Simulation summary

Formula & System & Theory & Remark & Result \\
\hline
α-quartz SiO₂(0001) with a geminal silanol density of 9.7 nm⁻² & Zr atom (bonded to 4 Cl, and to 2 O of the surface) of intact adsorbed ZrCl4, adsorption density 0.70 nm⁻² & r2SCAN ΔSCF on r2SCAN+rVV10 geometries & its lab check passed, but had no case like this; its calibration, in a metal, may not carry over; less sure for a transition metal in a compound & Zr 3d5/2 binding energy (referenced to the vacuum level of the adsorbate-free surface, calibrated to one measured line) 188.08 eV \\
clean (-111)-oriented monoclinic ZrO₂ surface & surface Zr atom (bonded to 6 O, and to Cl of the adsorbate; 1.0 Å below the adsorbate-free surface's top heavy atom; one of 2 alike) beside intact adsorbed MoO2Cl2, adsorption density 0.75 nm⁻² & r2SCAN ΔSCF on r2SCAN+rVV10 geometries & its lab check passed, but had no case like this; its calibration, in a metal, may not carry over; at best metastable, as a reacted form is lower; less sure for a transition metal in a compound & Zr 3d5/2 binding energy (referenced to the vacuum level of the adsorbate-free surface, calibrated to one measured line) 186.79 eV \\
a-Al₂O₃ with F coverage of 7.2 nm⁻² & Zr atom (bonded to 4 Cl, and to F and O of the surface) of intact adsorbed ZrCl4, adsorption density 0.90 nm⁻² & HSE06 ΔSCF on r2SCAN+rVV10 geometries & its lab check passed, but had no case like this; one small patch, and a learned potential made the glass; the surface is metastable, as it has a lower form; its calibration, in a metal, may not carry over; a bond of the surface opens; less sure for a transition metal in a compound & Zr 3d5/2 binding energy (referenced to the vacuum level of the adsorbate-free surface, calibrated to one measured line) 188.87 eV \\
p(2×2) asymmetric-dimer reconstruction of clean Si(100) & Zr atom (in Cl2Zr; bonded to 2 Cl, and to 3 Si of the surface) of reacted ZrCl4 (split into Cl2Zr (on Si) and 2 × Cl (on Si)), adsorption density 0.85 nm⁻² & HSE06 ΔSCF on r2SCAN+rVV10 geometries & its lab check passed, but had no case like this; its calibration, in a metal, may not carry over; other products may be lower; less sure, as electrons probably drifted into a level that the hole pulls down; less sure for a transition metal in a compound & Zr 3d5/2 binding energy (referenced to the vacuum level of the adsorbate-free surface, calibrated to one measured line) 185.61 eV \\
hydroxylated monoclinic HfO₂(-111) surface (2.3 terminal OH/nm², 2.3 bridging OH/nm²) & Zr atom (bonded to 3 N and 5 C) of intact adsorbed ZrCp(NMe2)3, adsorption density 0.76 nm⁻² & PBEsol ΔSCF on r2SCAN+rVV10 geometries & its lab check passed, but had no case like this; its calibration, in a metal, may not carry over; less sure for a transition metal in a compound & Zr 3d5/2 binding energy (referenced to the vacuum level of the adsorbate-free surface, calibrated to one measured line) 185.88 eV \\
Mo(110) (clean surface) & Zr atom (bonded to 4 N) of intact adsorbed Zr(NMe2)4, adsorption density 0.89 nm⁻² & RPBE ΔSCF on r2SCAN+rVV10 geometries & its lab check passed, but had no case like this; its calibration, in a metal, may not carry over; less sure for a transition metal in a compound & binding energy of the Zr 3d5/2 photoemission line (zero at the Fermi level, calibrated using one measured line) 179.72 eV \\
Rh(111) (clean surface) & Zr atom (bonded to 4 N, and to 3 Rh of the surface) of intact adsorbed Zr(NMe2)4, adsorption density 1.01 nm⁻² & r2SCAN ΔSCF on r2SCAN+rVV10 geometries & its lab check passed, but had no case like this; its calibration, in a metal, may not carry over; less sure for a transition metal in a compound & binding energy of the Zr 3d5/2 photoemission line (zero at the Fermi level, calibrated using one measured line) 180.02 eV \\
bare Cu(111) & Zr atom (bonded to 4 I, and to 3 Cu of the surface) of intact adsorbed ZrI4, coverage 1.14 per nm² & RPBE ΔSCF on r2SCAN+rVV10 geometries & its lab check passed, but had no case like this; its calibration, in a metal, may not carry over; less sure for a transition metal in a compound & binding energy of the Zr 3d5/2 photoemission line (zero at the Fermi level, calibrated using one measured line) 180.07 eV \\
amorphous Si₃N₄ surface with 4.3 NH₂ and 4.3 NH groups per nm² & Zr atom (bonded to 4 Cl, and to 2 N of the surface) of intact adsorbed ZrCl4, adsorption density 0.86 nm⁻² & HSE06 ΔSCF on r2SCAN+rVV10 geometries & its lab check passed, but had no case like this; one small patch, and a learned potential made the glass; the surface is metastable, as it has a lower form; its calibration, in a metal, may not carry over; less sure, as electrons probably drifted into a level that the hole pulls down; less sure for a transition metal in a compound & Zr 3d5/2 binding energy (referenced to the vacuum level of the adsorbate-free surface, calibrated to one measured line) 186.28 eV \\
clean a-InGaZnO₄ slab & Zr atom (bonded to 3 N and 5 C, and to O of the surface) of intact adsorbed ZrCp(NMe2)3, adsorption density 0.86 nm⁻² & r2SCAN ΔSCF on r2SCAN+rVV10 geometries & its lab check passed, but had no case like this; one small patch, and a learned potential made the glass; its calibration, in a metal, may not carry over; at best metastable, as a reacted form is lower; less sure for a transition metal in a compound & Zr 3d5/2 binding energy (referenced to the vacuum level of the adsorbate-free surface, calibrated to one measured line) 186.84 eV \\
bare CoSi2(111), ending in a Si-Co-Si trilayer & Zr atom (in Cl3Zr; bonded to 3 Cl, and to 4 Si and 3 Co of the surface) of reacted ZrCl4 (split into Cl3Zr (on Co and Si) and Cl (on Co and Si)), coverage 0.91 per nm² & PBEsol ΔSCF on r2SCAN+rVV10 geometries & its lab check passed, but had no case like this; its calibration, in a metal, may not carry over; other products may be lower; less sure for a transition metal in a compound & binding energy of the Zr 3d5/2 photoemission line (zero at the Fermi level, calibrated using one measured line) 180.08 eV \\
gaseous tetraisopropoxozirconium (Zr(OiPr)4) & Zr atom (bonded to 4 O), isolated, in vacuum & RPBE ΔSCF on r2SCAN+rVV10 geometries & its lab check passed, but lacked some of these elements; its calibration, in a metal, may not carry over; less sure for a transition metal in a compound & vacuum-referenced Zr 3d5/2 core-level binding energy calibrated against one experimental peak 186.30 eV \\
gaseous tetrakis(diethylamido)zirconium (Zr(NEt2)4) & Zr atom (bonded to 4 N), isolated, in vacuum & RPBE ΔSCF on r2SCAN+rVV10 geometries & its lab check passed, but lacked some of these elements; its calibration, in a metal, may not carry over; less sure for a transition metal in a compound & vacuum-referenced Zr 3d5/2 core-level binding energy calibrated against one experimental peak 184.88 eV \\